compound  system  theory  remark  result
adsorbed O₃ on a hydroxylated α-Al₂O₃(1-102) slab with 4.1 terminal OH and 4.1 bridging OH per square nanometre  molecular adsorption, coverage 0.82 nm⁻²  r2SCAN+rVV10  -  net Bader charge on the adsorbate -0.28 e; vacuum level shift on adsorption 0.03 eV
OH/H-terminated Si₀.₅Ge₀.₅(100) (OH on Si and H on Ge of each dimer, alternating sides along the row)  N atom (bonded to 2 C and Hf, and to Si of the surface) of intact adsorbed Hf(NMe2)4, surface concentration Γ = 0.82 nm⁻²  PBEsol ΔSCF on r2SCAN+rVV10 geometries  its lab check passed, but had no case like this; one random arrangement of the alloy; at best metastable, as a reacted form is lower  core-level N 1s binding energy (from the vacuum level of the adsorbate-free surface, calibrated to one measured line) 403.58 eV
(CH3)3CNH2 adsorbed on Ru(0001) precovered with 2.0 CH2CHCHCH2 per nm²  1.02 nm² cell  rev-vdW-DF2  this method missed its lab check on clean surfaces  adsorption energy (negative if bound) -1.06 eV; change in adsorption energy from the clean surface (positive if weaker) 0.38 eV
the reaction Ti(HCl)(NH2)CpCl* → Ti(NH2)CpCl* + HCl* on N/Ti-terminated TiN(100)  -  rev-vdW-DF2  this method missed its lab check; close to its periodic image, so may depend on the cell's size; a reactant or product has no intact minimum  activation barrier from the adsorbed reactant 0.12 eV